Compound & Case & Functional & Remark & Initial-state chemical shift of the Ga 1s binding energy from its mean in the defect-free film [eV] & Initial-state Ga 1s core-level binding energy shift relative to the same atom in the defect-free structure [eV] \\
\hline
non-crystalline InGaZnO4 & Ga atom (bonded to 4 O; 3.51 Å from the defect) at an O vacancy (charge +2; the missing O was bonded to 2 In and 1 Zn; nearest metals In at 1.9 Å, In at 2.3 Å, Zn at 2.4 Å, Ga at 3.4 Å and Ga at 3.5 Å) & r2SCAN & not checked against measurements; a learned potential made the glass; includes a lasting rearrangement of the glass; without the cell's charged background, about 0.2 eV higher per unit of positive charge; with the core hole its sign may differ & -0.22 & 0.04 \\
non-crystalline Ga2O3 & Ga atom (bonded to 4 O; 3.66 Å from the defect) at an O vacancy holding one H (charge -1; as H on metal; the missing O was bonded to 3 Ga; nearest metals Ga at 1.5 Å, Ga at 1.7 Å, Ga at 2.2 Å, Ga at 2.9 Å and Ga at 3.4 Å) & r2SCAN & not checked against measurements; a learned potential made the glass; metals trap two of the electrons, and in HSE06 such forms are almost never as stable as charge +1; includes a lasting rearrangement of the glass; without the cell's charged background, about 0.2 eV higher per unit of positive charge; with the core hole its sign may differ & 0.27 & -0.01 \\